Simulation summary

Q: What does PBEsol ΔSCF on r²SCAN+rVV10 geometries give for a surface W atom (bonded to 10 W, and to O and C of the adsorbate; 0.1 Å above the adsorbate-free surface's top heavy atom; one of 4 alike) beside reacted W(CO)6 (split into C5O5W (on W) and CO (on W)) on bare W(110) slab (surface concentration Γ = 0.88 nm⁻²) (remark: its lab check passed, but had no case like this; other products may be lower)?
A: The Fermi-referenced W 4f7/2 XPS binding energy calibrated to a single measured peak is 31.36 eV and the W 4f7/2 relative binding energy (substrate line set to zero) is -0.03 eV.